Task: estimate the HSE06 result for Cu on Ga's site next to Ga on As's site in zinc-blende GaAs (F-43m) (in its lowest form at each charge) (remark: the spin is unsure).
Answer: CTL (0/-1) referenced to the valence band edge, cell volume changed hydrostatically by -1.5% 0.457 eV, CTL (0/-1) referenced to the valence band edge, cell volume changed hydrostatically by +1.5% 0.509 eV, Ev-referenced 0/-1 charge-state transition energy at +2% biaxial strain in the (001) plane, most favourable orientation 0.378 eV, defect level E(0/-1) − Ev in the most stable orientation, uniaxially stressed along [110] to -1% strain 0.419 eV and defect level E(0/-1) − Ev in the most stable orientation, uniaxially stressed along [110] to +1% strain 0.462 eV